Computed values

Task: estimate the DFT-r2SCAN result for Hg11Cd12CoO24 (space group C2/m).
Answer: density 8.50 g/cm³, energy above competing phases 33 meV/atom and cohesive energy 2.75 eV/atom

Q: What does GW (G₀W₀@r2SCAN) give for monoclinic InB₃O₆ (space group C2) (start: r²SCAN)?
A: The calculated band gap is 6.76 eV.

Q: What does DFT-HSE06 give for matlockite-type SrClF (space group P4/nmm)?
A: The calculated band gap is 7.36 eV.

Task: estimate the DFT-HSE06 result for AgMgGaSe3 (space group P21).
Answer: energy of formation -0.85 eV/atom

Q: What does DFT-r2SCAN give for monoclinic Al₃Co₂La₃ (space group C2/m)?
A: The spin polarisation of the current, negative for the minority spin is 0.00 %, the lowest plasma frequency of any direction is 1.86 eV, the highest plasma frequency of any direction is 2.70 eV, the resistivity times mean free path is 28.7 10⁻¹⁶ Ω m², the resistivity times mean free path, along the best axis is 22.3 10⁻¹⁶ Ω m² and the resistivity times mean free path, along the worst axis is 43.4 10⁻¹⁶ Ω m².

Q: What does a search for surface states (r2SCAN) give for Ag2InGaTe2Se2 (space group C2) (remark: may differ on a face or cut of like energy)?
A: The calculated reach of empty surface states into the gap is 0.00 eV, the calculated reach of filled surface states into the gap is 0.00 eV and the calculated part of the gap that surface states fill is 0.00 eV.

Q: What does DFT-r2SCAN give for orthorhombic Al₃Pd₄La₂ (space group Cmce)?
A: The volume is 19.3 Å³/atom.

Q: What does DFT-r2SCAN give for orthorhombic FeY₂Ge₄ (space group Amm2)?
A: The mean energy of a set of vacancies is 0.88 eV.

Task: estimate the DFT-r2SCAN result for tetragonal AlHf₄Si (space group P4/mcc).
Answer: calculated band gap 0.00 eV

Task: estimate the r2SCAN+rVV10 result for monoclinic VTe₂ (space group C2/m) (remark: the magnetic order is undecided).
Answer: largest atomic moment 1.55 μB, magnetisation 0.20 T, size of the spin polarisation at Fermi level 57 % and lead of parallel spins over the best other order 2 meV per magnetic atom

Task: estimate the DFT-HSE06 result for half-Heusler PtScSb (space group F4̄3m).
Answer: complexity factor of the holes in HSE06 2.2, hole mass in HSE06, in the lightest direction 0.31 mₑ, hole mass in HSE06, in the heaviest direction 0.31 mₑ, least vertical distance from the holes' band to the next, near its edge, in HSE06 0.00 eV, assured complexity factor of the holes in HSE06 2.2 and assured density-of-states mass of the holes in HSE06 0.52 mₑ

Q: What does HSE06 with spin-orbit coupling where it matters, at 300 K give for rhombohedral GaGeO₃ (space group R3̄)?
A: The density-of-states mass of the electrons in HSE06 is 0.73 mₑ.

Q: What does DFT-PBEsol give for tetragonal ZrSiS (space group P4/nmm)?
A: The density is 5.06 g/cm³, the energy above competing phases is -125 meV/atom and the states at Fermi level is 0.15 per eV per atom.
As measured, it has a density of 4.91 g/cm³ (tetragonal, directly measured density).

Q: What does B3LYP give for cubic Mg₂₆CuSe₂₇ (space group Fm3̄m)?
A: The energy of formation is -1.39 eV/atom.

Q: What does DFT-r2SCAN give for monoclinic Rh₂Mn₅ (space group C2/m)?
A: The mean energy of a set of vacancies is 1.77 eV.

Q: What does RPBE give for monoclinic SnHgAg₂Te₂Se₂(100) surface (space group C2) (remark: relaxed again to a volume 11% larger than its try's)?
A: The adsorption energy of H by RPBE is 0.62 eV.

Task: estimate the DFT-HSE06 result for monoclinic V₄Ni₂O₉ (space group Cc).
Answer: calculated least direct gap 1.20 eV

Q: What does PET-OMat, by classical dynamics give for tetragonal ScCeSi (space group I4/mmm) (temperature: 1600)?
A: The mean linear thermal expansion from 300 K to 1600 K in dynamics under a universal potential is 12.9 10⁻⁶/K.

Q: What does r2SCAN+rVV10 give for Sc3Se (space group Cmcm)?
A: The density is 4.21 g/cm³, the energy above competing phases is 18 meV/atom, the cohesive energy is 4.75 eV/atom and the states at Fermi level is 0.60 per eV per atom.

Task: estimate the DFT-r2SCAN result for orthorhombic Sc₃PN(011) surface (space group Cmcm).
Answer: surface energy 1.39 J/m2

Q: What does RPBE give for cubic ZnV₃(211) surface (space group Pm3̄n) (remark: on (211), next to V)?
A: The barrier to splitting adsorbed N2 in RPBE is 0.65 eV and the energy of N2's fragments side by side in RPBE is -4.51 eV.

Q: What does DFT-HSE06 give for orthorhombic CaBi₂O₇B₂ (space group Pnma)?
A: The calculated least direct gap is 4.52 eV, the calculated band gap with spin-orbit coupling is 4.02 eV, the density is 6.19 g/cm³ and the energy above competing phases is -5 meV/atom.

Q: What does HSE06+D3 give for ZnIn4P4S (space group R3m)?
A: The volume is 23.8 Å³/atom.

Q: What does r2SCAN+rVV10 give for rhombohedral ordered Sn₀.₂Ge₀.₈Te₀.₈Se₀.₂(101̄7) surface (space group R3m)?
A: The surface energy is 0.42 J/m2.

Task: estimate the r2SCAN+U result for monoclinic SnCo₇B₁₆O₃₂ (space group C2) (remark: or more).
Answer: electron mass in the heaviest direction 50 mₑ

Task: estimate the DFT-HSE06 result for Ti3Sb4O12 (space group Ccc2).
Answer: volume 13.7 Å³/atom

Task: estimate the r2SCAN+rVV10 result for AgZn2AlSe4 (space group I-42m).
Answer: density 5.17 g/cm³, energy above competing phases 10 meV/atom and cohesive energy 3.39 eV/atom

Task: estimate the DFT-r2SCAN result for CuZn2GaS4 (space group I-42m).
Answer: density-of-states mass of the electrons 0.19 mₑ, density-of-states mass of the holes 1.36 mₑ, electrons' least distance to the next band, among the states near their edge 0.97 eV, electron mass in the lightest direction 0.20 mₑ, electron mass in the heaviest direction 0.20 mₑ and distance from the electrons' edge to the other spin's 0.00 eV

Task: estimate the r2SCAN+rVV10 result for a neutral Cu vacancy in CuGeAsTe (space group Pmn21).
Answer: change of the net moment by a vacancy 0.00 μB

Task: estimate the DFT-r2SCAN result for hexagonal FeSc₆Sb₂(101̄0) surface (space group P6̄2m) (remark: on (10−10), next to Sc).
Answer: energy of H2's fragments side by side in r2SCAN -2.00 eV

Q: What does DFT-r2SCAN give for the (111) surface of ZrB6 (space group Pm-3m)?
A: The surface energy is 0.94 J/m2.

Task: estimate the phonons alone in r2SCAN, at 300 K result for hexagonal Ti₄SiN₃ (space group P6₃/mmc).
Answer: mean free path of electrons at 300 K in r2SCAN 3.4 nm